gas-phase protolysis Pt(acac)2 + N2H4 → Pt(NH2NH)(acac) + Hacac, Hacac: acetylacetone (enol), acac: acetylacetonate by transition-state theory with Eckart tunneling on ωB97M-V//ωB97X-D3(BJ) (remark: this method missed its lab check on rates) -> log10 k_HPL at 100 °C (k in cm³/molecule/s) -24.9, log10 k_HPL at 200 °C (k in cm³/molecule/s) -22.6, log10 k_HPL at 300 °C (k in cm³/molecule/s) -21.1, log10 k_HPL at 400 °C (k in cm³/molecule/s) -20.0